Simulation summary

YAl3N4 in Pm-3m by RPA@r²SCAN (remark: doubtful: the cell and its end members may not have kept one structure) -> energy of mixing from YN and AlN in the Fm-3m structure 465.5 meV/atom
Y3AlN4 in Pm-3m by HSE06 (remark: doubtful: the cell and its end members may not have kept one structure) -> energy of mixing from YN and AlN in the Fm-3m structure 316.1 meV/atom
YAlN2 in P4/mmm by RPA@r²SCAN -> energy of mixing from YN and AlN in the Fm-3m structure 485.3 meV/atom